AFQMC on cohesion (against r2SCAN) predicts that monoclinic K2SrCd2O4 (C2/m) has a change in cohesive energy on going from DFT to auxiliary-field QMC of -0.05 eV/atom.